Computed values

tetragonal KRb3Sr4BiAs3 (space group I4mm) / Hartree-Fock+SOC / theoretical E_gap 5.4 eV
hexagonal CaNi3Al2 (space group P6/mmm), pressurized to 4 GPa / DFT-PBEsol / atomic volume 14 A^3/atom
tetragonal La2InSi (space group P4/mmm) / DFT-PBEsol / θ_D^el 240.3 K
FeSi (space group Pm-3m), +2% biaxial strain in the (110) plane, other dimensions held / DFT (LDA) / total energy per atom referenced to zero strain 14.69 meV/atom / avg. in-plane stress (+ = tension) 11.15 GPa
hexagonal MgTi2C (space group P63/mmc) / r²SCAN-L / E_form -0.5 eV per atom
trigonal Ir2Si3 (space group P-3m1), using the Co2Si3 cell parameters / revTPSS / mean density of states in a window of roughly ±0.2 eV centred on E_F 0.181 states/eV per atom
orthorhombic LaGeN2F (space group Cmcm), -2.4% uniaxial deformation along [100], cell otherwise fixed / DFT-PBEsol (remark: without LO-TO splitting) / highest phonon wavenumber at q = 0 (without LO–TO splitting) 960 cm-1
Zn2SSe (space group P3m1), +1% biaxial strain in the (0001) plane / DD-RSH-CAM / theoretical E_gap 3.1 eV
tetragonal RbIn4I5 (space group I4/m) / DFT-r2SCAN / conduction-band effective mass 0.40 mₑ
tetragonal Sr4Ir4TlCdSi2 (space group I4mm) / DFT-r2SCAN / atomic volume 24 A^3/atom
Ga5Al3As8 (space group P3m1) / DFT (LDA) / atomic volume 22 A^3/atom
Mg2Zn3S2Te3 (space group Imm2) / DFT (LDA) / theoretical E_gap 0.8 eV
trigonal Ca3SeTe2 (space group P-3m1) / DFT (LDA) / hole effective mass (harmonic mean over directions) 0.338 mₑ
Cu2NiCo (space group P4/mmm) / r²SCAN+rVV10 (remark: doubtful: it includes the strain energy of another functional's geometry) / mixing energy relative to Ni3Co and Cu3Co in the Pm-3m structure 49.32 meV/atom
rhombohedral InGa2Zn (space group R-3m) / DFT-PBEsol / elastic stiffness coefficient c13 48.05 GPa / elastic stiffness coefficient c33 95.01 GPa / elastic stiffness coefficient c44 21.82 GPa / isotropically averaged Drude plasma energy 10.16 eV / Drude ħω_p (ab-plane component) 10.71 eV / ħω_p,c 8.968 eV
tetragonal RbAg3Mg4Sb4 (space group I4mm) / DFT-r2SCAN / mean density of states in a window of roughly ±0.4 eV centred on E_F 0.199 states/eV per atom